Compound  Space group  System  Method  Remark  Result
alpha-Al2O3  R-3c  Ge on Al's site next to interstitial H, charge -2, atom: Al with 1 H at 1.72 Å and 6 O at 1.90 to 2.05 Å, 1.7 Å from the defect  r2SCAN ΔSCF  such values missed their lab check, which had only other elements  ΔEB(Al 2p) relative to the perfect crystal -0.66 eV; initial-state Al 2p binding-energy shift with respect to the pristine crystal -0.39 eV; screening contribution to the Al 2p binding-energy shift with respect to the pristine crystal -0.27 eV
a-HfO2 on a-Al2O3  -  Al atom (bonded to 5 O at 1.82 to 1.97 Å; 1.6 Å from the defect's centre; 0.1 Å into the amorphous HfO2 from the interface) at an O vacancy (charge +1; spin moment 1 μB; 1.7 Å into the amorphous HfO2 from the interface) in a stack  r2SCAN ΔSCF on HSE06 geometries  atoms' shifts narrowly missed their lab check; one small model of the interface; the mean of any spin-split line; includes a wider rearrangement of the stack; the carrier is trapped on other atoms nearby; the frozen core made Al's shifts 12% off in test molecules  ΔBE (Al 2p, same atom, with defect minus without) -0.09 eV
amorphous Al2O3 on amorphous InGaZnO4  -  Al atom (bonded to 3 O at 1.73 to 1.75 Å and 1 N at 1.91 Å; bonded to the added N; 3.8 Å into the amorphous Al2O3 from the interface) at an O vacancy with added N (charge +2; spin moment 1 μB; 2.5 Å into the amorphous Al2O3 from the interface) in a stack  HSE06 ΔSCF  atoms' shifts narrowly missed their lab check; one small model of the interface; the mean of any spin-split line; includes a wider rearrangement of the stack; atoms move off their sites; the frozen core made Al's shifts 12% off in test molecules  ΔBE (Al 2p, same atom, with defect minus without) 0.56 eV
film of Al2O3 on SiO2-covered Si(001)  -  Al atom (bonded to 6 O at 1.87 to 2.02 Å; 0.9 Å into the amorphous Al2O3 from the SiO2/Al2O3 interface nearest the channel's lower face) in a stack  PBEsol ΔSCF on HSE06 geometries  atoms' shifts narrowly missed their lab check; one small model of the interface; the frozen core made Al's shifts 12% off in test molecules  Al 2p CLS vs. mean BE inside a-Al2O3 0.22 eV; Al 2p BE shift due to initial-state effects, relative to the average BE inside the a-Al2O3 layer 0.30 eV; screening contribution to the Al 2p binding energy shift relative to the average in the amorphous Al2O3 interior -0.08 eV
Al2O3 film on the As-terminated GaAs(001) substrate  -  Al atom (bonded to 2 O at 1.76 to 1.86 Å and 2 As at 2.41 to 2.47 Å; 0.3 Å into the amorphous Al2O3 from the interface) in a stack  r2SCAN ΔSCF on HSE06 geometries  atoms' shifts narrowly missed their lab check; one small model of the interface; the frozen core made Al's shifts 12% off in test molecules  Al 2p CLS vs. mean BE inside a-Al2O3 -2.01 eV
Al2O3-covered Al0.25Ga0.75N(0001)  -  Al atom (bonded to 4 O at 1.75 to 1.83 Å; 4.8 Å into the amorphous Al2O3 from the interface at the Ga face (0001) of Al0.25Ga0.75N) in a stack  r2SCAN ΔSCF on HSE06 geometries  atoms' shifts narrowly missed their lab check; one small model of the interface; the glass has partly ordered; the frozen core made Al's shifts 12% off in test molecules; includes this model's interface dipole  EB − ⟨EB⟩ for Al 2p (average taken inside the Al0.25Ga0.75N) 1.60 eV
amorphous Al2O3 between TiN(001) electrodes with 5.2 more O per nm²  -  Al atom (bonded to 5 O at 1.73 to 2.16 Å; 3.9 Å into the amorphous Al2O3 from the electrode's outer plane) in a stack  PBEsol ΔSCF on r2SCAN geometries  atoms' shifts narrowly missed their lab check; one small model of the interface; the stack has a lower, rebuilt form; the shift's zero is unsure by a few tenths of an eV; the frozen core made Al's shifts 12% off in test molecules  aluminum 2p binding energy minus its average over the amorphous Al2O3 region 3 to 5.5 Å away from the metal 0.21 eV; initial-state part of the Al 2p XPS chemical shift, measured from the mean peak position 3–5.5 Å away from the metal in the amorphous Al2O3 0.23 eV; core-hole screening contribution to the Al 2p shift with respect to the average line in the amorphous Al2O3 between 3 and 5.5 Å from the metal -0.02 eV
wurtzite AlN  P63mc  S on N's site next to interstitial N, charge 0, atom: Al with 4 N at 1.86 to 2.31 Å and 1 S at 2.14 Å, 2.1 Å from the defect  HSE06 ΔSCF on r2SCAN geometries  such values missed their lab check, which had only other elements  ΔEB(Al 2p) relative to the perfect crystal 0.20 eV
Al2O3 on In0.5Ga0.5As(001) (cation-term.)  -  Al atom (bonded to 5 O at 1.79 to 1.91 Å; 5.5 Å into the amorphous Al2O3 from the interface) in a stack  r2SCAN ΔSCF on HSE06 geometries  atoms' shifts narrowly missed their lab check; one small model of the interface; the alloy is an ordered stand-in; the frozen core made Al's shifts 12% off in test molecules  Al 2p CLS vs. mean BE inside a-Al2O3 0.00 eV
a-Al2O3 on a-In3GaZn2O8  -  Al atom (bonded to 5 O at 1.83 to 1.89 Å; 2.6 Å from the defect's centre; 4.9 Å into the amorphous Al2O3 from the interface) at interstitial H (charge +1; 4.1 Å into the amorphous Al2O3 from the interface) in a stack  r2SCAN ΔSCF on HSE06 geometries  atoms' shifts narrowly missed their lab check; one small model of the interface; includes a wider rearrangement of the stack; the frozen core made Al's shifts 12% off in test molecules  aluminum 2p binding energy minus its average over the interior of the amorphous Al2O3 lacking the defect 0.61 eV
InGaZnO4  P2/m  Al on Ga's site next to interstitial H, Ga and Zn ordered in rows, charge +1, atom: Al with 5 O at 1.80 to 2.02 Å, part of the defect  r2SCAN ΔSCF  such values missed their lab check, which had only other elements  Al 2p core-level shift with respect to Al_Ga in the 0 charge state 0.65 eV; initial-state contribution to the Al 2p core-level shift relative to substitutional Al on the Ga site in charge state 0 0.62 eV; final-state contribution to the Al 2p core-level shift relative to Al on the Ga site in charge state 0 0.03 eV
Al2O3 film on the In-terminated InAs(001) substrate  -  Al atom (bonded to 4 O at 1.71 to 1.85 Å; 4.4 Å into the amorphous Al2O3 from the interface) in a stack  r2SCAN ΔSCF on HSE06 geometries  atoms' shifts narrowly missed their lab check; one small model of the interface; the frozen core made Al's shifts 12% off in test molecules  Al 2p CLS vs. mean BE inside a-Al2O3 0.39 eV
a-Al2O3 on a-SiO2  -  Al atom (bonded to 6 O at 1.85 to 2.13 Å; 1.3 Å into the amorphous Al2O3 from the interface) in a stack  HSE06 ΔSCF  atoms' shifts narrowly missed their lab check; one small model of the interface; the frozen core made Al's shifts 12% off in test molecules  Al 2p CLS vs. mean BE inside a-Al2O3 0.47 eV
a-Al2O3 on a-InGaZn4O7  -  Al atom (bonded to 5 O at 1.83 to 1.94 Å; 3.7 Å from the defect's centre; 3.6 Å into the amorphous Al2O3 from the interface) at an O vacancy with added 2 H (charge +2; 0.1 Å into the amorphous Al2O3 from the interface) in a stack  r2SCAN ΔSCF on HSE06 geometries  atoms' shifts narrowly missed their lab check; one small model of the interface; includes a wider rearrangement of the stack; atoms move off their sites; the frozen core made Al's shifts 12% off in test molecules  ΔBE (Al 2p, same atom, with defect minus without) 1.39 eV
a-ZrO2 on a-Al2O3  -  Al atom (bonded to 4 O at 1.73 to 1.75 Å; 5.6 Å into the amorphous Al2O3 from the interface) in a stack  PBEsol ΔSCF on HSE06 geometries  atoms' shifts narrowly missed their lab check; one small model of the interface; the frozen core made Al's shifts 12% off in test molecules  Al 2p CLS vs. mean BE inside a-Al2O3 -0.27 eV; Al 2p BE shift due to initial-state effects, relative to the average BE inside the a-Al2O3 layer -0.30 eV; screening contribution to the Al 2p binding energy shift relative to the average in the amorphous Al2O3 interior 0.03 eV
rhombohedral LaAlO3  -  vacancy–vacancy complex (V_O–V_La), charge -1, atom: Al with 6 O at 1.86 to 1.95 Å, 3.2 Å from the defect  HSE06 ΔSCF on r2SCAN geometries  such values missed their lab check, which had only other elements  ΔEB(Al 2p) relative to the perfect crystal -0.14 eV